[ωB97X-D3(BJ)] gas-phase abstraction Ru(MeCp)2 + OH → Ru(cyclo[C(CH2)CHCHCHCH])(MeCp) + H2O: Hirshfeld partial charge on the Ru atom of the first product = 0.30 e, interatomic distance R(O-H) of the newly created bond in the second product = 0.96 Å, BO_Mayer(O–H) of the new bond in product 2 = 1.00, Hirshfeld atomic charge of O in the second reaction product = -0.33 e